Computed values

| Compound | System | Method | Remark | Result |
|---|---|---|---|---|
| elementary step CH₃CHC(O)CHCCC* + * → CH₂CHC(O)CHCCC* + H* on Ir(211) | - | rev-vdW-DF2 | this method missed its lab check | activation energy from the adsorbed reactant 0.53 eV |
| the reaction NH3* → NH2* + H* on N-terminated ε-TaN(10-11) | - | rev-vdW-DF2 | this method missed its lab check | activation energy from the adsorbed reactant 0.82 eV; transition-state energy relative to the gas-phase reactant -0.87 eV |
| elementary step AlCl₂* + * → AlCl* + Cl* on Cu(111) | - | r2SCAN+rVV10//rev-vdW-DF2 | the same calculation in rev-vdW-DF2 missed its lab check | activation energy from the adsorbed reactant 0.25 eV |
| C₂H₅* → CH₃CH* + H* on the Si-terminated (101̄1) surface of hexagonal MoSi₂ | - | rev-vdW-DF2 | this method missed its lab check | activation energy from the adsorbed reactant 0.77 eV |
| dissociation of adsorbed SiICH₃ into adsorbed CH₃ and SiI on the Si-terminated (112) surface of tetragonal WSi₂ | - | r2SCAN+rVV10//rev-vdW-DF2 | the same calculation in rev-vdW-DF2 missed its lab check; the surface itself rearranges; a much lower path may exist | activation energy from the adsorbed reactant 1.28 eV |
| elementary step CH₂CH₂OH* + * → CH₂CHOH* + H* on Pt(111) | - | rev-vdW-DF2 | this method missed its lab check | activation energy from the adsorbed reactant 0.46 eV |
| reaction Ti(N(CH3)2)2Cl2* → Ti(CH3NCH2)(N(CH3)2)Cl2* + H* on Al-terminated Al3Ti(110) | - | optB88-vdW//rev-vdW-DF2 | the same calculation in rev-vdW-DF2 missed its lab check | activation energy from the adsorbed reactant 1.67 eV; transition-state energy relative to the gas-phase reactant -0.56 eV |
| decomposition of surface-bound CH₃CH₂OH to surface-bound CH₂CH₂OH and H on Mo(110) with 10.7 coadsorbed F atoms per nm² | supercell area of 1.12 nm² | r2SCAN+rVV10//rev-vdW-DF2 | the same calculation in rev-vdW-DF2 missed its lab check on clean surfaces' barriers; the layer has a lower arrangement that the search missed; the layer rearranges into a higher form than its reference, and a lower one may exist | activation energy from the adsorbed reactant 0.88 eV; activation energy of the reverse reaction from the separately adsorbed products 1.00 eV; transition-state energy relative to that on the clean surface, both referenced to the gas phase 0.01 eV |
| CCHCC(a) → CHC(a) + C2(a), CoAl(110), Al/Co termination | - | RPBE//rev-vdW-DF2 | - | activation energy from the adsorbed reactant 1.32 eV |
| the reaction COH* → CO* + H* on Ru(10-15) | - | rev-vdW-DF2 | this method missed its lab check | activation energy from the adsorbed reactant 0.37 eV |
| the reaction AlClI* → AlI* + Cl* on Al/Rh-terminated RhAl(110) | - | optB88-vdW//rev-vdW-DF2 | the same calculation in rev-vdW-DF2 missed its lab check; a pose with a barely broken bond is lower; a lower path, on which other bonds change too, may exist | activation energy from the adsorbed reactant 0.56 eV |
| H loss from cyclo[CH₂CH₂CH₂CH₂CH₂]* to the surface, giving cyclo[CH₂CH₂CH₂CH₂CH]* + H*, on Al/Ni-terminated NiAl(110) | - | optB88-vdW//rev-vdW-DF2 | the same calculation in rev-vdW-DF2 missed its lab check | activation energy from the adsorbed reactant 1.40 eV; transition-state energy relative to the gas-phase reactant 0.93 eV |
| the reaction Mo(NH2)Br4* → Mo(NH)Br4* + H* on Mo/N-terminated β-Mo2N(001) | - | r2SCAN+rVV10//rev-vdW-DF2 | the same calculation in rev-vdW-DF2 missed its lab check; may include the slab's own magnetism | activation energy from the adsorbed reactant 1.65 eV |
| elementary step Ni(CH₂CHCH₂)(CH₂CCH₂)* + * → Ni(CH₂CHCH₂)* + CH₂CCH₂* on Si-terminated NiSi₂(111) | - | r2SCAN+rVV10//rev-vdW-DF2 | the same calculation in rev-vdW-DF2 missed its lab check | activation energy from the adsorbed reactant 0.70 eV |
| bond-breaking step that turns adsorbed SiHCl₃ into adsorbed SiHCl₂ plus chlorine adatom on Co/Si-terminated CoSi₂(110) | - | RPBE//rev-vdW-DF2 | it probably has a faster way to split; the reactant is unbound in this method, so this means little | activation energy from the adsorbed reactant 0.67 eV |
| the reaction WO(N(CH3)2)* → WO* + N(CH3)2* on W(110) | - | RPBE//rev-vdW-DF2 | - | activation energy from the adsorbed reactant 1.24 eV |
| the reaction SiHF2* → SiHF* + F* on Si-terminated MnP-type RhSi(011) (axes b < a < c) | - | optB88-vdW//rev-vdW-DF2 | the same calculation in rev-vdW-DF2 missed its lab check | activation energy from the adsorbed reactant 0.23 eV |
| bond-breaking step that turns adsorbed CH₃CHCH₃ into adsorbed CH₃CCH₃ plus hydrogen adatom on Co/Si-terminated CoSi(100) | - | rev-vdW-DF2 | this method missed its lab check | activation energy from the adsorbed reactant 0.49 eV |
| the reaction cyclo[C(CCH2)CCHCHCH]* → cyclo[CCCHCHCH]* + CH2C* on Ru/Si-terminated CsCl-type RuSi(110) | - | RPBE//rev-vdW-DF2 | - | activation energy from the adsorbed reactant 1.56 eV |
| reaction Rh(C2H4)2(Cp)* → Rh(cyclo[CCHCHCHCH])(C2H4)2* + H* on Rh(211) | - | r2SCAN+rVV10//rev-vdW-DF2 | the same calculation in rev-vdW-DF2 missed its lab check; the barrier may be far too high, as the path may not begin at the reactant's lowest pose; only an estimate, as no saddle converged; the slab's lower magnetic state isn't used | activation energy from the adsorbed reactant 0.46 eV; transition-state energy relative to the gas-phase reactant -3.04 eV |
| process Ti(NH₂)Cl(a) → Ti(HCl)(NH)(a) at the N/Ti-terminated TiN(100) surface | - | rev-vdW-DF2 | this method missed its lab check | activation energy from the adsorbed reactant 3.12 eV |
| bond-breaking step that turns adsorbed NH₂NH into adsorbed NH₂N plus hydrogen adatom on Hf/N-terminated HfN(100) | - | rev-vdW-DF2 | this method missed its lab check; the program warned about an electronic state | activation energy from the adsorbed reactant 1.80 eV |
| decomposition of adsorbed CCHNCC to adsorbed CCHNC and adsorbed atomic carbon on the Ni(111) surface | - | r2SCAN+rVV10//rev-vdW-DF2 | the same calculation in rev-vdW-DF2 missed its lab check | activation energy from the adsorbed reactant 1.37 eV |
| the reaction AlH(CH3)Cl* → Al(CH3)Cl* + H* on Al-terminated RuAl(100) | - | r2SCAN+rVV10//rev-vdW-DF2 | the same calculation in rev-vdW-DF2 missed its lab check | activation energy from the adsorbed reactant 1.25 eV; transition-state energy relative to the gas-phase reactant -1.24 eV |
| the reaction CH2N* → HCN* + H* on Al/Sc-terminated Al3Sc(111) | - | r2SCAN+rVV10//rev-vdW-DF2 | the same calculation in rev-vdW-DF2 missed its lab check | activation energy from the adsorbed reactant 1.00 eV |
| reaction Cu(CH3)* → Cu* + CH3* on Al-terminated θ-CuAl2(001) | - | RPBE//rev-vdW-DF2 | the saddle has no imaginary mode on a rigid slab | activation energy from the adsorbed reactant 0.48 eV |
| the reaction SiH3SiH2* → SiH3* + SiH2* on Si-terminated C54-TiSi2(111) | - | rev-vdW-DF2 | this method missed its lab check | activation energy from the adsorbed reactant 0.21 eV |
| reaction Ir(EtCp)(cod)* → Ir(cod)* + (EtCp)* on Al/Ir-terminated IrAl(110) | cod: 1,5-cyclooctadiene | rev-vdW-DF2 | this method missed its lab check; the saddle is mainly another motion than the bond's breaking | activation energy from the adsorbed reactant 1.15 eV; transition-state energy relative to the gas-phase reactant 0.18 eV |
| decomposition CH₃C(CH₂)CH₃* → CH₃C(CH)CH₃* + H* over Al-terminated γ-TiAl(110) | - | r2SCAN+rVV10//rev-vdW-DF2 | the same calculation in rev-vdW-DF2 missed its lab check; the slab's lower magnetic state isn't used | activation energy from the adsorbed reactant 0.81 eV; transition-state energy relative to the gas-phase reactant 0.25 eV |
| elementary step cyclo[CH(SiI₃)CHCHCHCH]_ads → Cp_ads + SiI₃_ads at the silicon-terminated TaSi₂(101̄2) surface | - | r2SCAN+rVV10//rev-vdW-DF2 | the same calculation in rev-vdW-DF2 missed its lab check | activation energy from the adsorbed reactant 1.14 eV; transition-state energy relative to the gas-phase reactant -0.52 eV |